Simulation summary

1. MgGaInO4 (space group R3m), -1.6% (0001) biaxial strain: PBEsol (remark: doubtful) hole mass (harmonic mean over directions) 2.660 m_e
2. Ag3P11 (space group Cm), at 4.5 gigapascals: r2SCAN hole mass (harmonic mean over directions) 0.330 m_e